Computed values

a 6-atom Mn cluster on bare InP(110), lowest form found, unreacted with the surface
functional: r²SCAN+rVV10
remark: this method missed its lab check; a larger cell may hold a lower, longer shape; rests on an intact structure that is metastable against reacting with the surface; the flat form isn't level
Eb = (E_slab + n E_atom − E_cluster/slab)/n: 2.72 eV

a 3-atom Mn cluster on a free monolayer of MoS2, with one top S in 16 missing, lowest form found, unreacted with the surface
functional: r²SCAN+rVV10
remark: this method missed its lab check; rests on an intact structure that is metastable against reacting with the surface; the flat form isn't level
Eb = (E_slab + n E_atom − E_cluster/slab)/n: 2.45 eV

4-atom Sn cluster on the Pt(111) surface, lowest form found, unreacted with the surface
functional: DFT (PBEsol)
remark: the same calculation in r2SCAN+rVV10 missed its lab check; the program warned about an electronic state
Eb = (E_slab + n E_atom − E_cluster/slab)/n: 5.17 eV

Nb_3 adsorbed on F-covered α-cristobalite SiO₂(101) (4.9 F/nm²), lowest form found, unreacted with the surface
functional: DFT (PBEsol)
remark: the same calculation in r2SCAN+rVV10 missed its lab check; a much lower form may have been missed; rests on an intact structure that is metastable against reacting with the surface; the program warned about an electronic state; the flat form isn't level
Eb = (E_slab + n E_atom − E_cluster/slab)/n: 4.04 eV